DFT results

When an O atom (bonded to 3 In and 1 Ga; 2.88 Å from the defect) at an O vacancy holding one H (charge -1; as H on metal; the missing O was bonded to 2 In and 2 Zn; nearest metals Ga at 1.6 Å, In at 1.6 Å, Zn at 2.1 Å, Ga at 3.2 Å and Zn at 3.4 Å) in In-Ga-Zn oxide (amorphous, 3:1:1 metal atomic ratio) is calculated with r²SCAN (remark: not checked against measurements; a learned potential made the glass; it may ionize in a larger cell; metals trap two of the electrons, and in HSE06 such forms are almost never as stable as charge +1; without the cell's charged background, about 0.2 eV higher per unit of positive charge; with the core hole its sign may differ), the ΔE_B(O 1s, initial state) with respect to the pristine-film O average is 0.07 eV and the initial-state contribution to the O 1s binding energy shift, referenced to the same atom with no defect present is -0.08 eV.
We ran ωB97M-V//r²SCAN+rVV10 on the reaction C-H* + RuO4 → C-(RuO4·H)* at a full inhibitor layer of butanoic acid (bound by nPrCOOH + OH* → C4H7O2* + H2O; 0.7 per nm²) on SiOCH model surface of methylated a-SiO₂ (2.8 Si-CH₃/nm², 1.4 OH/nm²) (1.45 nm² surface unit cell) (remark: not checked against measurements; one patch of a glass that a learned potential made; the slab may have a lower form) and found that its ΔE, separated reactants → adsorbed products is -2.12 eV.
When the intermediate in the aqueous cleavage of the Ge-O bond of GeH3-OH by HF2⁻ (3 further explicit waters, etchant at 1 mol/L, associative path; at this point: adduct) is calculated with B3LYP-D4/C-PCM, the germanium–oxygen separation along the bond to the leaving group is 2.292 Å, the germanium–fluorine distance in the new bond is 1.890 Å and the angle θ between the newly formed bond and the bond to the leaving group (LG) is 179 °.
When CH₂C(C)N* → CH₂CC* + N* on the Al-terminated Al₃Ta(110) surface is calculated with optB88-vdW//rev-vdW-DF2 (remark: the same calculation in rev-vdW-DF2 missed its lab check), the transition-state energy relative to the adsorbed reactant is 1.30 eV.
We ran HSE06 on r²SCAN geometries on an O atom (bonded to 4 In at 2.09 to 2.17 Å) in amorphous In-Zn oxide (In:Zn = 2:1) (defect-free, quenched sample 2) (remark: such values missed their lab check; a learned potential made the glass) and found that its electric quadrupole coupling constant C_Q of the O-17 nucleus is 0.77 MHz.
When a Zn atom (bonded to 3 O; to 4 O without the defect; 2.75 Å from the defect) at an O vacancy (charge 0; the missing O was bonded to 2 Ga and 2 Zn; nearest metals Ga at 1.4 Å, Ga at 1.6 Å, Zn at 2.3 Å, Zn at 2.8 Å and Zn at 2.9 Å) in amorphous GaZnO_x (Ga/Zn = 1/1) is calculated with HSE06 on r²SCAN geometries (remark: such values missed their lab check; a learned potential made the glass), the ⁶⁷Zn quadrupolar coupling constant C_Q is 48.1 MHz.
When a Zn atom (neighbours O at 1.85, 1.86 and 1.98 Å; nearest metal Zn at 2.89 Å; 4.55 Å from the defect) at an O vacancy (charge +1; the missing O was bonded to 1 Ga and 2 Zn; nearest metals Zn at 1.7 Å, Ga at 1.9 Å, Zn at 2.5 Å, Zn at 3.4 Å and Zn at 3.4 Å) in amorphous GaZnO_x (Ga/Zn = 1/2) is calculated with LAK on r²SCAN geometries (remark: not checked against measurements; a learned potential made the glass; the isotropic part lacks core polarization; this form is never the stable one in HSE06), the isotropic value of the ⁶⁷Zn hyperfine A tensor is 9.9 MHz, the ⁶⁷Zn hyperfine coupling A_xx (smallest-magnitude principal value) is 9.3 MHz, the intermediate-magnitude principal value of the ⁶⁷Zn hyperfine tensor is 9.6 MHz and the largest-magnitude ⁶⁷Zn A-tensor principal component is 11.0 MHz.
We ran PBE0-D3(BJ)//ωB97X-D3(BJ) on the gas-phase ion-pair formation e⁻ + Al(NMe3) → Al⁻ + NMe3⁺ + e⁻ (remark: not checked against measurements) and found that its 0 K thermochemical threshold energy is 7.77 eV.